trigonal dibarium silicide in P31m
functional: r2SCAN
computed gap between filled and empty levels: 0.030 eV

chalcopyrite cadmium germanium diarsenide, Cu at the Ge position, sublattice concentration 1/8
functional: r2SCAN
computed gap between filled and empty levels: 0.000 eV

SnGeSe2 in P3m1, neutral Se vacancy (site 3 of 6), 36-atom cell
functional: PBEsol
computed gap between filled and empty levels: 0.000 eV

trigonal ordered Cd<sub>0.5</sub>Hg<sub>0.5</sub>Te in P3m1, Au at the Hg position (site 2 of 2), sublattice concentration 1/8
functional: r2SCAN+D3(BJ)
computed gap between filled and empty levels: 0.000 eV

magnesium monoxide, Au at the Mg position, sublattice concentration 1/16
functional: B1WC
computed gap between filled and empty levels: 1.976 eV
net spin moment of the cell: 1 μB
largest spin moment on one atom: 0.523 μB

orthorhombic yttrium orthoscandate in Pnma, Re at the Sc position, sublattice concentration 1/8
functional: DD-RSH-CAM
computed gap between filled and empty levels: 3.081 eV
net spin moment of the cell: 2 μB
largest spin moment on one atom: 1.275 μB

rhombohedral Ga<sub>4</sub>BP<sub>5</sub> in R3m, neutral antisite Ga on the P sublattice (site 3 of 5), 40-atom supercell
functional: PBEsol
computed gap between filled and empty levels: 0.000 eV

monoclinic Ge<sub>4</sub>Si<sub>3</sub>C<sub>3</sub> in Cm, neutral Ge vacancy (next to 1 Ge and 3 Si), 30-atom supercell
functional: PBEsol
computed gap between filled and empty levels: 0.000 eV

Sc4GaAl2N7 in Cm, neutral N vacancy (site 3 of 7), 28-atom cell
functional: PBEsol
computed gap between filled and empty levels: 0.000 eV

tetragonal ordered Hf<sub>0.5</sub>Ti<sub>0.5</sub>B<sub>2</sub> in I-4m2
functional: HSE06
computed gap between filled and empty levels: 0.000 eV

monoclinic ordered GaAs<sub>0.75</sub>Sb<sub>0.25</sub> in Cm, Al at the Ga position (site 3 of 8), sublattice concentration 1/24
functional: TM
computed gap between filled and empty levels: 0.000 eV

In4Ga2AsSb5 in P3m1, neutral Sb-on-In antisite (site 1 of 4), 36-atom cell
functional: HSE06
computed gap between filled and empty levels: 0.000 eV

stannite-type Cu<sub>2</sub>ZnSiTe<sub>4</sub>, B at the Zn position, sublattice concentration 1/4
functional: PBEsol
computed gap between filled and empty levels: 0.000 eV

tetragonal nickel tantalate in P4<sub>2</sub>/mnm, Ag at the Ta position, x_Ag = 12.5%
functional: PBEsol
remark: doubtful: the moment doesn't fit the electron count, so bands are partly filled on this k-mesh
computed gap between filled and empty levels: 0.000 eV

monoclinic ordered InAs<sub>0.375</sub>Sb<sub>0.625</sub> in Cm
functional: optPBE-vdW
computed gap between filled and empty levels: 0.000 eV

monoclinic ordered GeS<sub>0.25</sub>Te<sub>0.75</sub> in Cm, neutral interstitial O atom, 32-atom supercell
functional: optB86b-vdW
computed gap between filled and empty levels: 0.148 eV

triclinic Ba<sub>2</sub>NiTe<sub>4</sub>O<sub>10</sub>Cl<sub>2</sub> in P-1, N at the O position (site 5 of 5), sublattice concentration 1/20
functional: DD-RSH-CAM
computed gap between filled and empty levels: 2.381 eV
net spin moment of the cell: 3 μB
largest spin moment on one atom: 1.840 μB

orthorhombic germanium(II) fluoride in P2<sub>1</sub>2<sub>1</sub>2<sub>1</sub>, Cu at the Ge position, sublattice concentration 1/8
functional: DSH
computed gap between filled and empty levels: 6.579 eV
net spin moment of the cell: 1 μB
largest spin moment on one atom: 0.913 μB

Cd4HgZnSe6 in P3m1, neutral Se interstitial, 48-atom cell
functional: PBEsol
computed gap between filled and empty levels: 0.000 eV

Ta2Nb5N7 in P-6m2, P substituting for N (site 3 of 4), 14.3% P
functional: HSE06
computed gap between filled and empty levels: 0.000 eV

stannite Cu<sub>2</sub>HgSnSe<sub>4</sub> in I-42m, Pt at the Cu position, sublattice concentration 1/8
functional: HSE06
computed gap between filled and empty levels: 0.000 eV

Te2Br in Pnma, I substituting for Te (site 1 of 4), 1 in 32
functional: HSE06+D3(BJ)
remark: doubtful: the cell isn't fully relaxed
computed gap between filled and empty levels: 0.000 eV

rhombohedral Ga<sub>7</sub>P<sub>2</sub>AsSb<sub>4</sub> in R3m, neutral P vacancy (site 2 of 2), 42-atom supercell
functional: LDA
computed gap between filled and empty levels: 0.000 eV

Sr2AlNbO6 in Fm-3m, Na substituting for Al, 1 in 4
functional: DD-RSH-CAM
computed gap between filled and empty levels: 2.990 eV
net spin moment of the cell: 2 μB
largest spin moment on one atom: 0.707 μB

orthorhombic HfPtSi in Pnma, Mn at the Si position, sublattice concentration 1/8
functional: N12-SX
remark: doubtful: the moment doesn't fit the electron count, so bands are partly filled on this k-mesh
computed gap between filled and empty levels: 0.000 eV
net spin moment of the cell: 3.499 μB
largest spin moment on one atom: 3.543 μB

orthorhombic ScInAl<sub>2</sub>N<sub>4</sub> in Pmm2, Zn at the Al position (site 1 of 2), sublattice concentration 1/8
functional: HSE06
computed gap between filled and empty levels: 0.000 eV

monoclinic In<sub>6</sub>Ga<sub>2</sub>As<sub>7</sub>Sb in Cm
functional: HSE06
computed gap between filled and empty levels: 0.000 eV

In7GaP3As5 in P1, neutral As-on-In antisite (site 6 of 7), 32-atom cell
functional: PBEsol
computed gap between filled and empty levels: 0.000 eV

rhombohedral gallium monosulfide in R-3m, Ti at the Ga position, x_Ti = 7.14%
functional: HSE06+D3(BJ)
computed gap between filled and empty levels: 1.899 eV
net spin moment of the cell: 1 μB
largest spin moment on one atom: 0.870 μB

monoclinic NaInGe<sub>2</sub>O<sub>6</sub> in C2/c, N at the O position (2-fold site), sublattice concentration 1/24
functional: LDA
computed gap between filled and empty levels: 0.717 eV

orthorhombic PtCuPS<sub>2</sub> in Cmc2<sub>1</sub>, neutral interstitial Ar atom, 30-atom supercell
functional: r2SCAN
computed gap between filled and empty levels: 0.183 eV

Cu2ZnGeTe4 in I-42m, Mn substituting for Ge, 1 in 4
functional: r2SCAN+rVV10
remark: doubtful: the moment doesn't fit the electron count, so bands are partly filled on this k-mesh
computed gap between filled and empty levels: 0.000 eV